Computed values

compound; space group; theory; ΔE_mix vs. Pca21 HfO2 and Pca21 ZrO2 [meV atom⁻¹]
HfZrO4; Pc; PBEsol; 0.372